Relaxed structures from a DFT study of interstitial Co in InAl3P4 (P-43m)

They can include metastable forms and reference structures, such as a clean host or a free molecule. Learned potentials proposed many of the starting structures, and made any amorphous part.

A periodic cell (Al18CoIn6P24, charge +3, atomic moments summing to 3.1 μB), relaxed in r2SCAN:
49
Lattice="-5.5794 -5.5794 5.5794 -5.5794 5.5794 5.5794 -5.5794 0 -11.1589" pbc="T T T"
P -7.044 -1.448 -9.679
P -7.082 1.435 -7.017
Al -8.381 -2.791 -5.684
In -5.515 0.069 -5.649
Al -8.403 2.789 -5.585
P -9.705 -4.116 -4.107
P -7.03 -1.47 -4.119
P -9.731 1.456 -4.14
Al -11.285 -2.789 -2.793
Co -8.36 -2.778 -2.79
Al -2.773 -0.004 -2.775
Al -8.371 0.106 -2.79
Al -11.166 2.79 -2.806
Al -5.579 2.79 -2.775
P -7.038 -4.121 -1.467
P -9.711 -1.476 -1.465
P -12.609 1.438 -1.487
P -4.098 -1.445 -1.435
P -7.013 1.457 -1.438
P -9.716 4.083 -1.438
In -5.561 -0.004 0.007
Al -8.341 2.79 0.007
Al -8.362 -2.791 0.105
In -11.22 0.066 0.061
P -12.605 -1.493 1.436
P -9.662 1.435 1.439
P -9.716 -4.142 1.487
P -7.016 -1.443 1.463
P -4.132 1.46 1.454
P -7.042 4.133 1.46
Al -5.584 -2.793 2.789
Al -13.952 -0.111 2.789
Al -8.343 0.001 2.801
Al -2.82 0 2.778
Al -11.039 2.791 2.792
Al -5.583 2.781 2.789
P -7.041 -4.098 4.126
P -9.696 -1.452 4.097
P -4.146 -1.447 4.113
P -7.032 1.461 4.126
In -5.666 5.506 5.502
Al -8.393 -2.793 5.581
In -5.598 -0.003 5.566
Al -8.349 2.785 5.58
In -11.068 -0.075 5.654
P -7.062 -1.44 7.012
P -9.703 1.482 7.037
Al -8.39 -0.004 8.353
P -9.698 -1.45 9.696

A periodic cell (Al18CoIn6P24, charge +1, atomic moments summing to 1.8 μB), relaxed in r2SCAN:
49
Lattice="-5.5794 -5.5794 5.5794 -5.5794 5.5794 5.5794 -5.5794 0 -11.1589" pbc="T T T"
P -7.063 1.438 -7.03
Al -8.404 -2.804 -5.615
In -5.537 0.006 -5.647
Al -8.394 2.778 -5.583
P -9.773 -4.161 -4.168
P -7.03 -1.43 -4.152
P -9.738 1.451 -4.143
Al -11.234 -2.818 -2.826
Co -8.35 -2.824 -2.816
Al -8.372 0.05 -2.816
Al -2.804 -0.006 -2.798
Al -11.182 2.779 -2.806
Al -5.602 2.778 -2.796
P -9.717 -1.473 -1.474
P -4.123 -1.462 -1.46
P -12.629 1.442 -1.463
P -7.043 1.451 -1.451
P -9.702 4.096 -1.484
P -7.01 -4.153 -1.414
Al -8.358 -2.814 0.044
In -11.201 0.001 0.014
In -5.585 -0.016 -0.013
Al -8.377 2.782 -0.007
P -12.635 -1.47 1.447
P -9.715 1.442 1.438
P -4.14 1.438 1.442
P -9.73 -4.14 1.454
P -7.04 -1.451 1.455
P -1.481 -1.466 1.453
P -7.055 4.114 1.453
Al -5.596 -2.802 2.781
Al -13.965 -0.015 2.771
Al -8.377 -0.001 2.78
Al -2.812 -0.007 2.78
Al -11.134 2.778 2.793
Al -5.594 2.767 2.773
P -7.051 -4.13 4.113
P -9.698 -1.483 4.091
P -4.146 -1.46 4.109
P -7.047 1.446 4.114
P -4.123 4.1 4.096
In -5.64 5.496 5.504
Al -8.386 -2.81 5.573
In -11.109 -0.086 5.604
In -5.602 -0.014 5.561
Al -8.381 2.771 5.568
P -7.067 -1.453 7.016
P -9.725 1.451 7.021
Al -8.389 0 8.354

A periodic cell (Al18CoIn6P24, charge -1), relaxed in r2SCAN with forces of up to 0.15 eV/Å left:
49
Lattice="-5.5794 -5.5794 5.5794 -5.5794 5.5794 5.5794 -5.5794 0 -11.1589" pbc="T T T"
Al -8.352 -0.028 -8.373
P -7.019 1.441 -7.056
P -9.658 -1.5 -7.029
In -5.518 -0.031 -5.657
Al -8.314 -2.839 -5.554
In -11.122 -0.034 -5.599
Al -8.342 2.761 -5.588
P -9.744 -4.161 -4.175
P -6.988 -1.41 -4.17
P -9.69 1.44 -4.14
Co -8.112 -3.027 -3.055
Al -11.134 -2.825 -2.831
Al -13.921 -0.007 -2.811
Al -8.325 -0.021 -2.829
Al -2.793 -0.021 -2.807
Al -11.135 2.776 -2.806
Al -5.572 2.762 -2.812
P -9.633 -1.523 -1.518
P -4.124 -1.506 -1.501
P -12.581 1.431 -1.477
P -7.017 1.439 -1.463
P -9.637 4.112 -1.524
P -7.007 -4.156 -1.413
Al -8.332 -2.82 -0.004
In -11.115 -0.051 -0.045
In -5.554 -0.039 -0.036
Al -8.358 2.777 -0.022
P -9.697 -4.143 1.436
P -12.586 -1.477 1.429
P -7.009 -1.467 1.449
P -9.684 1.43 1.425
P -4.102 1.422 1.432
P -7.026 4.095 1.453
Al -13.897 0.034 2.727
Al -11.19 2.737 2.738
Al -5.553 -2.804 2.784
Al -8.35 -0.009 2.766
Al -5.563 2.751 2.767
P -7.02 -4.151 4.097
P -9.668 -1.496 4.091
P -7.017 1.431 4.117
P -4.084 4.078 4.08
In -5.563 5.513 5.528
Al -8.34 -2.82 5.563
In -11.128 -0.063 5.558
Al -8.37 2.767 5.559
P -7.019 -1.47 7.014
P -9.695 1.431 7.02
P -7.031 4.093 7.018

A periodic cell (Al18CoIn6P24, atomic moments summing to 1.1 μB), relaxed in r2SCAN with forces of up to 0.14 eV/Å left:
49
Lattice="-5.5794 -5.5794 5.5794 -5.5794 5.5794 5.5794 -5.5794 0 -11.1589" pbc="T T T"
P -9.667 -1.506 -7.04
P -7.041 1.418 -7.037
In -5.479 -0.016 -5.675
Al -8.3 -2.825 -5.586
In -11.125 -0.036 -5.607
Al -8.358 2.756 -5.584
P -7.003 -1.388 -4.183
P -9.755 -4.15 -4.13
P -9.703 1.439 -4.138
Co -8.109 -3.044 -3.055
Al -11.193 -2.82 -2.812
Al -8.341 0.001 -2.819
Al -2.782 -0.03 -2.807
Al -11.147 2.774 -2.812
Al -5.577 2.756 -2.803
P -9.639 -1.543 -1.524
P -4.124 -1.507 -1.5
P -12.58 1.421 -1.477
P -7.021 1.436 -1.457
P -9.636 4.091 -1.528
P -7.035 -4.173 -1.394
Al -8.341 -2.814 0.029
In -11.103 -0.05 -0.049
In -5.549 -0.036 -0.035
Al -8.351 2.775 -0.017
P -12.571 -1.493 1.409
P -7.006 -1.458 1.449
P -9.688 1.432 1.429
P -4.105 1.422 1.432
P -7.015 4.111 1.433
P -9.697 -4.15 1.456
Al -13.87 -0.017 2.726
Al -11.179 2.748 2.737
Al -5.561 -2.806 2.778
Al -8.346 -0.006 2.769
Al -2.781 -0.033 2.777
Al -5.56 2.76 2.76
P -7.021 -4.149 4.095
P -9.665 -1.497 4.081
P -7.009 1.434 4.109
P -4.084 4.082 4.085
In -5.562 5.524 5.517
Al -8.346 -2.823 5.562
In -11.076 -0.053 5.571
Al -8.351 2.773 5.551
P -7.032 -1.464 7.004
P -9.675 1.453 7.024
P -7.02 4.108 7.013
Al -8.348 -0.011 8.347

A periodic cell (Al18CoIn6P24, charge +2, atomic moments summing to 2.6 μB), relaxed in r2SCAN:
49
Lattice="-5.5794 -5.5794 5.5794 -5.5794 5.5794 5.5794 -5.5794 0 -11.1589" pbc="T T T"
P -7.048 -1.457 -9.687
P -7.065 1.429 -7.005
Al -8.377 -2.784 -5.648
In -5.506 0.038 -5.63
Al -8.395 2.788 -5.578
P -9.74 -4.124 -4.122
P -7 -1.458 -4.126
P -9.723 1.453 -4.133
Al -11.274 -2.792 -2.793
Co -8.363 -2.789 -2.791
Al -2.781 0 -2.791
Al -8.371 0.067 -2.791
Al -11.164 2.789 -2.806
Al -5.581 2.79 -2.775
P -7.004 -4.129 -1.453
P -9.739 -1.463 -1.456
P -12.613 1.455 -1.474
P -9.703 4.092 -1.457
P -4.1 -1.439 -1.44
P -7.022 1.453 -1.446
In -11.231 0.037 0.043
In -5.568 0 0.006
Al -8.349 2.788 0
Al -8.364 -2.785 0.071
P -9.679 1.428 1.427
P -7.034 4.134 1.449
P -9.712 -4.126 1.474
P -12.617 -1.485 1.454
P -7.021 -1.444 1.461
P -4.129 1.457 1.458
Al -5.583 -2.793 2.79
Al -13.951 -0.067 2.788
Al -8.356 -0.001 2.796
Al -2.808 0 2.784
Al -11.051 2.788 2.792
Al -5.583 2.784 2.789
P -7.048 -4.107 4.117
P -9.691 -1.463 4.106
P -4.139 -1.449 4.116
P -7.036 1.457 4.121
In -5.665 5.527 5.523
Al -8.381 -2.797 5.584
In -11.069 -0.052 5.633
In -5.591 0.001 5.566
Al -8.36 2.783 5.577
P -7.06 -1.433 7.016
P -9.694 1.475 7.045
Al -8.382 0 8.37
P -9.706 -1.449 9.707

A periodic cell (Al18CoIn6P24, charge +4, atomic moments summing to 3.7 μB), relaxed in r2SCAN:
49
Lattice="-5.5794 -5.5794 5.5794 -5.5794 5.5794 5.5794 -5.5794 0 -11.1589" pbc="T T T"
P -7.043 -1.444 -9.683
P -7.085 1.433 -7.02
Al -8.38 -2.808 -5.698
In -5.514 0.063 -5.653
Al -8.394 2.798 -5.588
P -9.694 -4.122 -4.108
P -7.043 -1.478 -4.113
P -9.724 1.469 -4.147
Al -11.293 -2.805 -2.81
Co -8.373 -2.767 -2.788
Al -2.777 -0.005 -2.774
Al -8.37 0.118 -2.792
Al -11.166 2.793 -2.813
Al -5.576 2.794 -2.77
P -7.05 -4.121 -1.47
P -9.699 -1.483 -1.464
P -15.271 -1.441 -1.463
P -12.598 1.436 -1.492
P -4.104 -1.436 -1.428
P -7.018 1.469 -1.433
P -9.723 4.081 -1.44
In -5.574 -0.002 0.012
Al -8.347 2.798 0.008
Al -8.357 -2.81 0.122
In -11.223 0.063 0.067
P -12.599 -1.493 1.438
P -9.657 1.436 1.443
P -9.727 -4.147 1.491
P -7.015 -1.443 1.47
P -4.131 1.473 1.46
P -7.048 4.142 1.458
Al -5.581 -2.808 2.79
Al -13.95 -0.121 2.789
Al -8.343 -0.008 2.811
Al -2.82 -0.007 2.768
Al -11.032 2.775 2.806
Al -5.584 2.794 2.79
P -7.051 -4.096 4.12
P -9.697 -1.448 4.102
P -4.146 -1.445 4.109
P -7.032 1.471 4.122
In -5.679 5.504 5.489
Al -8.392 -2.793 5.58
In -5.588 -0.003 5.563
Al -8.351 2.785 5.579
In -11.057 -0.074 5.665
P -7.056 -1.436 7.007
P -9.691 1.483 7.041
Al -8.384 -0.006 8.351

A periodic cell (Al18CoIn6P24, charge +1, atomic moments summing to 1.8 μB), relaxed in r2SCAN:
49
Lattice="-5.5794 -5.5794 5.5794 -5.5794 5.5794 5.5794 -5.5794 0 -11.1589" pbc="T T T"
P -7.036 -1.425 -9.699
P -7.064 1.461 -7.03
Al -8.366 -2.746 -5.64
In -5.517 0.086 -5.614
Al -8.39 2.803 -5.582
P -7.013 -1.413 -4.193
P -9.683 -4.073 -4.091
P -9.717 1.471 -4.124
Al -11.238 -2.752 -2.778
Al -5.553 -2.754 -2.79
Al -13.952 0.013 -2.784
Al -8.381 0.028 -2.793
Al -2.783 0.017 -2.78
Al -11.172 2.805 -2.797
Co -8.204 -2.691 -2.643
P -12.615 1.464 -1.463
P -7.043 1.462 -1.454
P -7.011 -4.18 -1.415
P -9.781 -1.426 -1.431
P -4.129 -1.424 -1.449
P -9.718 4.119 -1.449
Al -8.383 -2.756 0.031
In -5.575 0.032 0.007
Al -8.357 2.812 0
In -11.189 0.085 0.067
P -12.616 -1.455 1.441
P -7.04 -1.42 1.448
P -9.698 -4.095 1.484
P -9.682 1.489 1.468
P -4.128 1.486 1.46
P -7.035 4.148 1.461
Al -11.175 -2.77 2.801
Al -5.599 -2.763 2.784
Al -13.945 -0.043 2.802
Al -8.365 0.022 2.801
Al -2.807 0.015 2.782
Al -5.587 2.807 2.801
P -7.036 -4.097 4.125
P -9.708 -1.437 4.116
P -4.148 -1.43 4.108
P -7.038 1.476 4.134
In -5.592 -5.559 5.571
Al -8.381 -2.774 5.572
In -5.585 0.02 5.579
Al -8.363 2.82 5.575
In -11.075 -0.014 5.658
P -7.06 -1.427 7.016
P -9.682 1.504 7.06
P -9.708 -1.43 9.709

A periodic cell (Al18CoIn6P24, charge +1, atomic moments summing to 1.9 μB), relaxed in r2SCAN with forces of up to 0.16 eV/Å left:
49
Lattice="-5.5794 -5.5794 5.5794 -5.5794 5.5794 5.5794 -5.5794 0 -11.1589" pbc="T T T"
P -7.038 -1.43 -9.694
P -7.04 1.508 -7.03
Al -8.366 -2.766 -5.594
In -5.571 0.034 -5.57
Al -8.441 2.736 -5.499
P -9.67 -4.146 -4.171
P -12.63 -1.445 -4.083
P -7.048 -1.427 -4.133
P -9.75 1.436 -4.081
Al -11.091 -2.849 -2.864
Al -5.595 -2.744 -2.778
Al -8.379 0.008 -2.775
Al -2.786 0.025 -2.78
Al -11.173 2.816 -2.776
P -7.049 -4.101 -1.469
Co -12.644 -1.504 -1.491
P -9.75 -1.455 -1.458
P -15.244 -1.447 -1.46
P -4.126 -1.425 -1.458
P -12.624 1.442 -1.462
P -7.048 1.479 -1.458
P -9.706 4.147 -1.455
Al -8.386 -2.782 0.006
In -5.595 0.013 -0.011
Al -8.354 2.831 0.003
In -11.086 0.1 0.073
P -12.612 -1.452 1.418
P -7.057 -1.425 1.447
P -4.145 1.459 1.447
P -9.698 -4.11 1.463
P -9.672 1.519 1.498
P -7.026 4.153 1.471
Al -11.15 -2.785 2.786
Al -5.605 -2.749 2.79
Al -13.942 0.005 2.781
Al -8.359 0.019 2.811
Al -2.805 0.038 2.782
Al -5.569 2.793 2.783
P -7.034 -4.096 4.135
P -9.706 -1.435 4.127
P -4.125 -1.434 4.121
P -7.028 1.478 4.143
In -5.586 -5.579 5.563
Al -8.393 -2.786 5.597
In -11.179 0.014 5.561
In -5.592 -0.001 5.585
Al -8.369 2.83 5.573
P -9.751 1.516 6.996
Al -8.445 0.093 8.303

A periodic cell (Al18CoIn6P24, atomic moments summing to 1.1 μB), relaxed in r2SCAN:
49
Lattice="-5.5794 -5.5794 5.5794 -5.5794 5.5794 5.5794 -5.5794 0 -11.1589" pbc="T T T"
P -7.04 1.429 -7.057
Al -8.359 -2.786 -5.651
In -11.137 -0.003 -5.596
In -5.518 0.031 -5.612
Al -8.367 2.776 -5.613
P -7.048 -1.431 -4.227
P -9.671 -4.09 -4.126
P -9.686 1.451 -4.139
Al -11.204 -2.791 -2.819
Al -5.594 -2.774 -2.773
Al -8.324 0.027 -2.787
Al -2.773 0.013 -2.813
Al -11.154 2.777 -2.821
Co -8.055 -2.47 -2.487
P -9.778 -1.444 -1.51
P -4.107 -1.442 -1.48
P -12.599 1.436 -1.49
P -7.01 1.483 -1.459
P -9.702 4.104 -1.484
Al -8.316 -2.776 -0.034
In -16.715 0.006 -0.017
In -11.152 0.029 0.018
In -5.571 0 -0.027
Al -8.358 2.803 -0.017
P -9.672 -4.097 1.433
P -12.611 -1.469 1.415
P -7.029 -1.434 1.436
P -4.115 1.46 1.429
P -7.022 4.135 1.436
P -9.701 1.485 1.455
Al -11.154 -2.78 2.762
Al -5.587 -2.778 2.76
Al -13.941 -0.037 2.762
Al -8.358 0.021 2.771
Al -2.791 -0.006 2.76
Al -5.571 2.788 2.768
P -7.019 -4.122 4.102
P -9.688 -1.451 4.084
P -4.132 -1.456 4.081
P -12.599 1.357 4.125
P -7.019 1.459 4.112
Al -8.369 -2.793 5.54
In -11.081 -0.016 5.606
Al -8.346 2.808 5.55
P -7.048 -1.453 6.983
P -9.673 1.484 7.026
P -7.02 4.132 7.014
Al -8.354 -0.007 8.342
P -9.692 -1.455 9.675

A periodic cell (Al18CoIn6P24, charge -1), relaxed in r2SCAN with forces of up to 0.18 eV/Å left:
49
Lattice="-5.5794 -5.5794 5.5794 -5.5794 5.5794 5.5794 -5.5794 0 -11.1589" pbc="T T T"
P -7.073 1.466 -7.041
Al -8.368 -2.814 -5.589
In -5.634 0.012 -5.586
In -11.153 5.54 -5.573
Al -8.387 2.798 -5.542
P -9.707 -4.141 -4.137
P -12.61 -1.483 -4.115
P -7.033 -1.498 -4.122
P -9.71 1.366 -4.149
Co -8.662 3.053 -3.052
Al -11.15 -2.819 -2.784
Al -8.39 -0.047 -2.806
Al -2.787 -0.033 -2.795
Al -11.119 2.791 -2.828
P -7.058 -4.171 -1.487
P -4.143 -1.476 -1.468
P -12.613 1.476 -1.504
P -7.081 1.475 -1.507
P -9.702 -1.491 -1.441
P -9.734 4.118 -1.384
Al -8.369 -2.839 -0.007
In -11.193 0.007 -0.046
In -5.621 -0.001 -0.033
Al -8.391 2.783 -0.003
P -7.037 -1.488 1.448
P -9.705 1.411 1.444
P -4.136 1.433 1.441
P -9.699 -4.165 1.456
P -12.548 -1.478 1.451
P -7.026 4.096 1.456
Al -11.134 -2.799 2.779
Al -5.576 -2.816 2.783
Al -13.984 -0.068 2.762
Al -8.377 -0.032 2.779
Al -2.799 -0.013 2.784
Al -11.162 2.739 2.778
Al -5.567 2.779 2.787
P -7.033 -4.15 4.118
P -9.685 -1.481 4.14
P -4.128 -1.475 4.116
P -7.061 1.459 4.097
P -4.118 4.111 4.114
In -5.621 -0.014 5.546
Al -8.356 -2.819 5.588
In -11.178 -0.023 5.558
Al -8.388 2.784 5.574
P -9.71 1.429 7.018
P -7.053 4.104 7.03
Al -8.367 -0.014 8.363

A periodic cell (Al18CoIn6P24, charge -1), relaxed in r2SCAN with forces of up to 0.18 eV/Å left:
49
Lattice="-5.5794 -5.5794 5.5794 -5.5794 5.5794 5.5794 -5.5794 0 -11.1589" pbc="T T T"
P -7.016 -1.447 -9.682
P -7.063 1.453 -7.03
P -9.73 4.13 -7.001
P -9.776 -1.385 -6.937
Al -8.417 -2.749 -5.606
In -5.61 0.016 -5.569
Al -8.39 2.787 -5.569
P -9.718 -4.111 -4.123
P -7.057 -1.445 -4.116
P -9.717 1.468 -4.097
Al -11.182 -2.794 -2.782
Al -5.598 -2.76 -2.769
Al -8.391 0.005 -2.777
Al -2.81 0.022 -2.761
Al -11.169 2.82 -2.777
Al -5.598 2.806 -2.775
P -12.666 1.497 -1.489
P -7.067 -4.097 -1.444
P -9.737 -1.442 -1.441
P -4.145 -1.433 -1.428
P -7.06 1.472 -1.441
P -9.712 4.146 -1.429
Al -8.392 -2.757 0.023
In -11.211 0.037 -0.004
In -5.605 0.013 0.025
In -0.042 0.029 0.003
Al -8.389 2.806 0.025
P -9.726 -4.108 1.467
P -12.638 -1.443 1.468
P -7.056 -1.436 1.484
P -9.735 1.474 1.471
P -4.146 1.461 1.473
P -7.059 4.133 1.487
Co -3.034 -2.579 2.723
Al -5.546 -2.746 2.807
Al -13.976 0.019 2.795
Al -8.391 0.024 2.812
Al -2.839 -0.038 2.811
Al -5.593 2.794 2.816
P -7.051 -4.087 4.123
P -9.725 -1.439 4.141
P -7.087 1.499 4.152
Al -8.392 -2.782 5.599
In -11.203 0.015 5.59
In -5.658 0.059 5.63
Al -8.415 2.822 5.657
P -9.73 1.422 7.046
P -7.065 -1.453 7.063
Al -8.414 0 8.381

A periodic cell (Al18CoIn6P24, charge +1, atomic moments summing to 1.9 μB), relaxed in r2SCAN with forces of up to 0.15 eV/Å left:
49
Lattice="-5.5794 -5.5794 5.5794 -5.5794 5.5794 5.5794 -5.5794 0 -11.1589" pbc="T T T"
P -7.011 1.427 -7.117
Al -8.321 2.732 -5.698
Al -8.392 -2.784 -5.607
In -5.584 -0.012 -5.633
P -9.711 -4.166 -4.162
P -7.052 -1.444 -4.166
P -9.72 1.501 -4.171
Co -9.672 4.106 -4.113
Al -11.163 -2.783 -2.85
Al -2.819 0.009 -2.858
Al -5.573 -2.759 -2.835
Al -8.374 0.026 -2.826
Al -11.245 2.726 -2.764
Al -5.613 2.783 -2.828
P -7.002 -4.071 -1.454
P -9.717 -1.448 -1.513
P -4.118 -1.438 -1.494
P -12.667 1.423 -1.457
P -7.038 1.45 -1.491
P -9.704 4.122 -1.539
Al -8.367 2.781 -0.057
Al -8.387 -2.759 -0.032
In -11.168 -0.01 -0.037
In -5.582 0.001 -0.04
P -9.732 -4.111 1.394
P -12.668 -1.451 1.413
P -7.051 -1.43 1.415
P -9.725 1.468 1.403
P -4.133 1.464 1.412
P -7.049 4.135 1.405
Al -5.585 -2.758 2.733
Al -8.391 0.015 2.741
Al -2.801 -0.001 2.734
Al -5.605 2.785 2.745
Al -13.882 0.088 2.823
P -7.089 -4.072 4.036
P -9.73 -1.443 4.063
P -4.129 -1.445 4.087
P -7.055 1.46 4.073
P -4.142 4.119 4.109
In -5.675 -5.505 5.45
Al -8.403 -2.76 5.535
In -5.6 0.022 5.521
Al -8.372 2.786 5.529
In -11.151 0.001 5.552
P -7.044 -1.443 6.987
P -9.706 1.468 7.003
P -7.013 4.118 6.993
Al -8.39 -0.005 8.327

A periodic cell (Al18CoIn6P24, atomic moments summing to 1.1 μB), relaxed in r2SCAN with forces of up to 0.14 eV/Å left:
49
Lattice="-5.5794 -5.5794 5.5794 -5.5794 5.5794 5.5794 -5.5794 0 -11.1589" pbc="T T T"
P -7.061 1.436 -7.065
P -9.696 -1.474 -6.988
P -9.689 4.093 -7.047
In -5.596 -0.015 -5.622
Al -8.363 2.767 -5.588
Al -8.381 -2.8 -5.541
P -9.705 1.424 -4.156
P -9.734 -4.166 -4.137
P -7.025 -1.456 -4.128
P -12.523 4.16 -4.113
Al -11.171 -2.816 -2.805
Al -8.371 -0.008 -2.809
Al -2.797 0.016 -2.824
Al -11.117 2.785 -2.806
P -7.07 -4.089 -1.505
P -9.724 -1.453 -1.49
P -4.121 -1.441 -1.483
P -12.665 1.502 -1.511
P -7.042 1.462 -1.485
P -9.681 4.113 -1.457
Al -8.399 -2.774 -0.024
In -11.187 0.021 -0.05
In -5.595 -0.007 -0.032
Al -8.354 2.787 -0.005
P -9.72 -4.13 1.414
P -12.613 -1.454 1.428
P -7.068 -1.436 1.426
P -9.717 1.461 1.424
P -4.156 1.468 1.421
P -7.029 4.132 1.448
Co -3.112 -2.491 2.448
Al -5.594 -2.776 2.708
Al -2.822 0.008 2.723
Al -11.162 -2.795 2.755
Al -13.957 -0.015 2.764
Al -8.391 0.018 2.767
Al -11.147 2.8 2.77
Al -5.585 2.792 2.781
P -7.053 -4.088 4.073
P -9.705 -1.46 4.088
P -7.077 1.488 4.114
In -11.224 -0.015 5.48
Al -8.386 -2.789 5.561
In -5.637 0.016 5.553
Al -8.413 2.816 5.591
P -7.035 -1.482 7.015
P -9.748 1.358 7.014
Al -8.379 -0.035 8.342
In -11.17 0.014 11.059

A periodic cell (Al18CoIn6P24, atomic moments summing to 1.1 μB), relaxed in r2SCAN with forces of up to 0.13 eV/Å left:
49
Lattice="-5.5794 -5.5794 5.5794 -5.5794 5.5794 5.5794 -5.5794 0 -11.1589" pbc="T T T"
P -7.046 1.476 -7.098
In -5.622 -0.039 -5.7
Al -8.35 -2.792 -5.611
Al -8.369 2.8 -5.619
P -9.7 -4.12 -4.17
P -7.021 -1.453 -4.158
P -4.194 1.37 -4.174
P -9.697 1.451 -4.177
P -12.586 -1.442 -4.148
Al -2.779 0.001 -2.863
Al -11.134 -2.78 -2.825
Al -8.362 0.005 -2.835
Al -11.15 2.786 -2.847
P -7.039 -4.109 -1.487
P -9.671 -1.459 -1.485
P -4.089 -1.468 -1.51
P -12.604 1.461 -1.501
P -7.043 1.481 -1.516
P -9.683 4.112 -1.517
In -11.141 0.001 -0.056
In -5.538 0.04 -0.134
Al -8.357 -2.783 0.004
Al -8.367 2.787 -0.03
P -12.61 -1.432 1.4
P -6.927 -1.394 1.411
P -9.7 1.448 1.416
P -4.133 1.438 1.422
P -7.017 4.118 1.406
Co -8.466 -2.714 2.49
Al -11.162 -2.784 2.705
Al -5.546 -2.777 2.733
Al -13.941 0.014 2.744
Al -8.353 -0.02 2.721
Al -2.79 -0.005 2.744
Al -11.145 2.788 2.752
Al -5.583 2.778 2.753
P -7.063 -4.077 4.069
P -9.679 -1.49 4.106
P -4.097 -1.464 4.094
P -7.038 1.446 4.083
In -11.163 0.005 5.529
In -5.571 -0.004 5.521
Al -8.358 2.78 5.543
Al -8.361 -2.78 5.598
P -9.691 1.442 6.99
P -7.029 4.131 6.986
Al -8.358 0.001 8.33
P -9.701 -1.455 9.653
In -11.159 0.01 11.1

A periodic cell (Al18CoIn6P24, charge -1), relaxed in r2SCAN with forces of up to 0.16 eV/Å left:
49
Lattice="-5.5794 -5.5794 5.5794 -5.5794 5.5794 5.5794 -5.5794 0 -11.1589" pbc="T T T"
Al -8.327 -0.006 -8.306
P -9.685 -1.466 -6.999
P -7.004 1.394 -6.959
Al -8.326 2.832 -5.577
In -11.115 -5.544 -5.486
Al -8.346 -2.783 -5.536
In -11.093 0.033 -5.532
In -5.513 0.013 -5.505
P -12.582 -1.435 -4.153
P -7.01 -1.446 -4.078
P -9.647 1.497 -4.089
P -12.601 4.121 -4.091
P -9.68 -4.073 -4.041
Al -8.338 0.023 -2.751
Al -11.145 2.789 -2.761
Al -5.562 -2.78 -2.74
Al -11.17 -2.746 -2.71
Al -13.896 -0.038 -2.722
Al -2.762 0.003 -2.74
Co -13.608 -2.509 -2.455
P -7.01 -4.113 -1.4
P -9.659 -1.433 -1.411
P -4.103 -1.448 -1.405
P -12.585 1.468 -1.407
P -7.001 1.466 -1.407
P -9.686 4.127 -1.429
Al -8.331 -2.758 0.045
In -11.139 0.001 0.039
Al -8.358 2.797 0.027
In -5.522 0.038 0.078
P -9.656 -4.086 1.52
P -12.599 -1.433 1.507
P -6.994 -1.444 1.51
P -9.68 1.469 1.501
P -4.054 1.514 1.546
P -7.034 4.134 1.478
Al -11.151 -2.766 2.828
Al -5.551 -2.81 2.836
Al -13.931 0.02 2.837
Al -8.351 0.004 2.833
Al -5.582 2.815 2.838
P -7.007 -4.138 4.171
P -9.693 -1.447 4.156
P -7.016 1.448 4.162
P -4.172 4.141 4.162
Al -8.33 -2.766 5.606
In -11.122 0.01 5.635
Al -8.347 2.776 5.622
P -9.657 1.44 7.097

A periodic cell (Al18CoIn6P24, charge -1), relaxed in r2SCAN with forces of up to 0.17 eV/Å left:
49
Lattice="-5.5794 -5.5794 5.5794 -5.5794 5.5794 5.5794 -5.5794 0 -11.1589" pbc="T T T"
Al -8.352 0.014 -8.346
P -9.688 -1.449 -7.018
P -7.042 1.469 -7.002
P -9.692 4.122 -7.013
In -11.13 -5.56 -5.562
Al -8.362 -2.8 -5.555
In -5.552 0.034 -5.553
In -11.117 0.035 -5.549
Al -8.329 2.837 -5.515
P -9.679 -4.132 -4.085
P -7.017 -1.454 -4.129
P -12.59 -1.442 -4.105
P -9.664 1.496 -4.057
Al -11.152 -2.8 -2.765
Al -13.94 -0.001 -2.765
Al -8.334 -0.008 -2.771
Al -2.78 0.014 -2.787
Al -11.165 2.815 -2.783
Co -8.128 3.025 -2.724
P -9.683 -1.463 -1.456
P -4.115 -1.45 -1.459
P -12.616 1.47 -1.455
P -9.741 4.125 -1.45
P -7.028 -4.114 -1.441
P -7.029 1.428 -1.441
Al -8.36 -2.784 0.017
In -5.54 0.023 0.022
In -11.078 0.077 -0.027
Al -8.338 2.832 -0.048
P -12.524 -1.384 1.381
P -9.697 -4.088 1.495
P -7.02 -1.44 1.467
P -1.455 -1.431 1.452
P -9.65 1.506 1.466
P -4.092 1.49 1.482
P -7.022 4.144 1.454
Al -5.569 -2.777 2.804
Al -11.195 -2.744 2.801
Al -13.899 -0.043 2.798
Al -8.356 0.019 2.799
Al -11.156 2.788 2.793
Al -5.575 2.815 2.799
P -7.023 -4.113 4.137
P -9.688 -1.442 4.13
P -7.02 1.473 4.139
Al -8.349 -2.761 5.588
In -11.142 0.018 5.584
Al -8.363 2.807 5.585
P -9.683 1.47 7.054
